Calculated properties

Ga₂AlPAs₂ (space group P3m1) by PET-OMat-S (machine-learned potential) (remark: without LO-TO splitting) -> highest Γ-point phonon frequency 396 cm-1
Na₂AgNbO₄ (space group I4̄2m) by DFT-r2SCAN (remark: without LO-TO splitting) -> highest Γ-point phonon frequency 807 cm-1